{"formula": "Sn6Se5Te", "sg": "C2/m, No. 12", "case": "fixed Pb6Se5Te cell", "xc": "mTASK", "computed smallest direct gap [eV]": 0.477}